{"formula": "AlN(0001), with three F for every four top Al atoms", "case": "surface Al atom (bonded to 3 N, and to F of the adsorbate; 1.8 Å below the adsorbate-free surface's top heavy atom; one of 2 alike) beside intact adsorbed WF6, coverage 1.00 per nm²", "xc": "HSE06 ΔSCF on r2SCAN+rVV10 geometries", "remark": "its lab check passed, but had no case like this; the slab has an unscreened polarization field; the slab's own field lowers the top's lines by roughly 0.55 eV against the substrate's; its calibration, in a metal, may not carry over; a bond of the surface opens", "binding energy Eb of the aluminum 2p3/2 level with respect to the vacuum level of the surface without adsorbates (calibrated to one measured line) [eV]": 80.59}
{"formula": "pristine (0001) facet of α-phase Al2O3", "case": "surface Al atom (bonded to 3 O, and to O of the adsorbate; 0.2 Å above the adsorbate-free surface's top heavy atom; one of 3 alike) beside intact adsorbed dicobalt hexacarbonyl tert-butylacetylene, areal coverage of 0.73 per square nanometer", "xc": "HSE06 ΔSCF on r2SCAN+rVV10 geometries", "remark": "its lab check passed, but had no case like this; its calibration, in a metal, may not carry over; a bond of the surface opens", "binding energy Eb of the aluminum 2p3/2 level with respect to the vacuum level of the surface without adsorbates (calibrated to one measured line) [eV]": 78.83}
{"formula": "bare Al(111) surface", "case": "surface Al atom (bonded to 6 Al, and to N of the adsorbate; 0.7 Å above the adsorbate-free surface's top heavy atom) beside the adsorbed product of the step SiH3(NiPr2) → SiH3* + NiPr2*, areal coverage of 0.91 per square nanometer", "xc": "r2SCAN ΔSCF on r2SCAN+rVV10 geometries", "remark": "its lab check passed, but had no case like this; the product may have lower forms", "Al 2p3/2 core-level binding energy (CLBE, Fermi-level reference, aligned to one measured peak) [eV]": 72.69, "Al 2p3/2 binding energy shift relative to the substrate peak [eV]": 0.04, "Al 2p3/2 XPS shift due to initial-state effects, measured from the substrate's own peak [eV]": -0.08, "Al 2p3/2 XPS shift due to final-state effects, measured from the substrate's own peak [eV]": 0.12}
{"formula": "clean (110) surface of RuAl", "case": "surface Al atom (bonded to 6 Ru and 3 Al, and to Ru of the adsorbate; 0.1 Å below the adsorbate-free surface's top heavy atom; one of 2 alike) beside intact adsorbed (2,4-dimethylpentadienyl)(ethylcyclopentadienyl)ruthenium, areal coverage of 1.00 per square nanometer", "xc": "RPBE ΔSCF on r2SCAN+rVV10 geometries", "remark": "its lab check passed, but had no case like this; partly dissociated, with a bond stretched by over 18%; its calibration, in a metal, may not carry over", "Al 2p3/2 core-level binding energy (CLBE, Fermi-level reference, aligned to one measured peak) [eV]": 71.83}